Simulation summary

Al$_{2}$PtLi (space group Fm$\bar{3}$m), neutral aluminum antisite on the lithium site, relative to the pure elements, supercell of 32 atoms | PBEsol (remark: doubtful) | defect formation enthalpy ΔH$_{f}$: 1.86 eV
δ-HfN, neutral hafnium vacancy defect, in the nitrogen-rich limit, using a cell of 32 atoms | PBEsol | defect formation enthalpy ΔH$_{f}$: -1.16 eV
Mo$_{2}$S$_{3}$Te (space group P3m1), neutral molybdenum vacancy defect (next to 3 S and 3 Te), relative to the pure elements, supercell of 24 atoms | LDA (remark: doubtful: it includes the strain energy of another functional's geometry) | defect formation enthalpy ΔH$_{f}$: 3.85 eV
In4AsP3 (space group P-43m), neutral As vacancy, 32-atom cell, from the pure elements | r2SCAN | defect formation enthalpy ΔH$_{f}$: 3.16 eV
PtMg$_{2}$Li (space group Fm$\bar{3}$m), neutral lithium vacancy defect, relative to the pure elements, supercell of 32 atoms | r2SCAN | defect formation enthalpy ΔH$_{f}$: 0.46 eV
Zn$_{3}$S$_{2}$Se (space group I$\bar{4}$m2), neutral selenium vacancy defect, biaxially strained by -1.5% in the (001) plane, supercell of 30 atoms, pure-element chemical potentials | SevenNet-0+D3(BJ) (machine-learned potential) | defect formation enthalpy ΔH$_{f}$: 3.61 eV
HgCd$_{5}$S$_{6}$ (space group P3m1), neutral cadmium vacancy defect (site 4 of 5), relative to the pure elements, supercell of 36 atoms | r²SCAN+rVV10 (remark: doubtful: it includes the strain energy of another functional's geometry) | defect formation enthalpy ΔH$_{f}$: 4.31 eV
Ni3In2S2 (space group R-3m), neutral Ni vacancy, 28-atom cell, from the pure elements | r2SCAN | defect formation enthalpy ΔH$_{f}$: 0.72 eV
Al$_{6}$WTi (space group P4/mmm), neutral titanium vacancy defect, relative to the pure elements, supercell of 32 atoms | PBE | defect formation enthalpy ΔH$_{f}$: 2.70 eV
Ga$_{3}$Ru (space group P4$_{2}$/mnm), neutral gallium vacancy defect (2-fold site), in the ruthenium-rich limit, using a cell of 32 atoms | AM05 (remark: doubtful: it includes the strain energy of another functional's geometry) | defect formation enthalpy ΔH$_{f}$: 2.24 eV
Ta (space group Im$\bar{3}$m), neutral vacancy, relative to the pure elements, supercell of 32 atoms | PBE (remark: doubtful: it includes the strain energy of another functional's geometry) | defect formation enthalpy ΔH$_{f}$: 2.49 eV [experiment: Ta (bcc, Im-3m): vacancy formation energy 3.1 eV (quenched resistivity)]
BiInNi$_{3}$ (space group P$\bar{6}$m2), neutral bismuth vacancy defect, relative to the pure elements, supercell of 30 atoms | MACE-MPA-0 (machine-learned potential) | defect formation enthalpy ΔH$_{f}$: 0.37 eV
tetragonal rutile SnO$_{2}$, neutral hydrogen interstitial defect, in the tin-rich limit, using a cell of 24 atoms | PBE+D3 (remark: doubtful: it includes the strain energy of another functional's geometry) | defect formation enthalpy ΔH$_{f}$: 0.23 eV
MoNiP$_{2}$ (space group P6$_{3}$/mmc), neutral phosphorus vacancy defect, relative to the pure elements, supercell of 32 atoms | PBE | defect formation enthalpy ΔH$_{f}$: 2.13 eV
Sb4Se3Te3 (space group P1), neutral O interstitial, 30-atom cell, from the pure elements | PBE+D3(BJ) (remark: doubtful: it includes the strain energy of another functional's geometry) | defect formation enthalpy ΔH$_{f}$: -0.74 eV
YLaH$_{6}$O$_{6}$ (space group P$\bar{6}$), neutral hydrogen vacancy defect (site 2 of 2), relative to the pure elements, supercell of 28 atoms | r2SCAN | defect formation enthalpy ΔH$_{f}$: 2.70 eV
Ti$_{3}$Zr$_{2}$N$_{5}$ (space group R$\bar{3}$m), neutral titanium vacancy defect (site 1 of 2), relative to the pure elements, supercell of 40 atoms | r2SCAN | defect formation enthalpy ΔH$_{f}$: 3.55 eV
GeSnO$_{4}$ (space group P2$_{1}$/c), neutral lithium interstitial defect, relative to the pure elements, supercell of 36 atoms | r2SCAN (remark: doubtful: it includes the strain energy of another functional's geometry) | defect formation enthalpy ΔH$_{f}$: -1.18 eV
Hg$_{2}$Cd$_{3}$S$_{5}$ (space group R3m), neutral sulfur antisite on the mercury site (site 2 of 2), relative to the pure elements, supercell of 30 atoms | PBE+D3 (remark: doubtful: it includes the strain energy of another functional's geometry) | defect formation enthalpy ΔH$_{f}$: 2.02 eV
Si (space group C2/m), neutral vacancy (site 3 of 4), relative to the pure elements, supercell of 48 atoms | r2SCAN (remark: doubtful: it includes the strain energy of another functional's geometry) | defect formation enthalpy ΔH$_{f}$: 3.37 eV
AlTi$_{4}$C$_{2}$As (space group P$\bar{6}$m2), neutral aluminum antisite on the arsenic site, relative to the pure elements, supercell of 32 atoms | LDA (remark: doubtful: it includes the strain energy of another functional's geometry) | defect formation enthalpy ΔH$_{f}$: 1.04 eV
ZnMgO$_{2}$ (space group R$\bar{3}$m), neutral magnesium antisite on the zinc site, relative to the pure elements, supercell of 64 atoms | r2SCAN | defect formation enthalpy ΔH$_{f}$: -2.90 eV
CuCo$_{3}$WTa (space group R3m), neutral tantalum vacancy defect, relative to the pure elements, supercell of 24 atoms | LDA | defect formation enthalpy ΔH$_{f}$: 3.67 eV
Ti$_{3}$Hf$_{3}$N$_{4}$O$_{6}$ (space group Amm2), neutral hafnium antisite on the titanium site (next to 3 N and 3 O), relative to the pure elements, supercell of 48 atoms | r2SCAN (remark: doubtful) | defect formation enthalpy ΔH$_{f}$: -1.08 eV
Mo$_{3}$NbS$_{8}$ (space group Pmm2), neutral niobium antisite on the molybdenum site (site 3 of 3), relative to the pure elements, supercell of 24 atoms | PET-OMat-S (machine-learned potential) (remark: doubtful: it includes the strain energy of another functional's geometry) | defect formation enthalpy ΔH$_{f}$: -0.43 eV
ZnMg$_{2}$O$_{3}$ (space group P$\bar{3}$m1), neutral oxygen vacancy defect (next to 6 Mg), relative to the pure elements, supercell of 24 atoms | SevenNet-0 (machine-learned potential) | defect formation enthalpy ΔH$_{f}$: 7.52 eV
rutile VO$_{2}$, neutral oxygen vacancy defect, in the vanadium-rich limit, using a cell of 24 atoms | PBE (remark: doubtful: it includes the strain energy of another functional's geometry) | defect formation enthalpy ΔH$_{f}$: 0.25 eV
CaMg2 (space group P63/mmc), neutral Ca-on-Mg antisite (12-fold site), 36-atom cell, Mg-rich | r2SCAN | defect formation enthalpy ΔH$_{f}$: 0.93 eV
Rb2MoAgCl6 (space group Fm-3m), neutral Rb vacancy, 30-atom cell, from the pure elements | MACE-MPA-0 (machine-learned potential) | defect formation enthalpy ΔH$_{f}$: 3.08 eV
TiSiN2O (space group Cc), neutral N vacancy (next to 2 Si and 1 Ti), 30-atom cell, from the pure elements | SevenNet-0+D3(BJ) (machine-learned potential) | defect formation enthalpy ΔH$_{f}$: 4.37 eV
In$_{5}$AlP$_{2}$As$_{3}$Sb (space group P1), neutral phosphorus vacancy defect (next to 4 In), relative to the pure elements, supercell of 36 atoms | PET-OMat-S (machine-learned potential) | defect formation enthalpy ΔH$_{f}$: 2.09 eV
α-B (space group R$\bar{3}$m), neutral boron self-interstitial, relative to the pure elements, supercell of 48 atoms | r2SCAN | defect formation enthalpy ΔH$_{f}$: 5.07 eV